DFT results

When La on Zr's site in monoclinic ZrO2 (space group P21/c) (charge +1, spin 1, about C1 symmetry, nucleus: Zr with 7 O at 2.05 to 2.21 Å, 2.05 Å from the atom with the most spin) is calculated with DD-PBE0 on HSE06 geometries (remark: a lower, rearranged state exists; the isotropic part is numerically unsure by about 3 MHz; the isotropic part lacks core polarization), the ⁹¹Zr Fermi contact term A$_{iso}$ is 6.19 MHz.
When the gas-phase reaction Zn(iPr-amd)(C2H5) → Zn(C2H5) + iPr-amd (iPr-amd: N,N'-diisopropylacetamidinate) is calculated with r2SCAN+rVV10//PBE0-D3(BJ) (remark: not checked against measurements), the ΔH$_{rxn}$ at 298 K is 340.8 kJ mol⁻¹.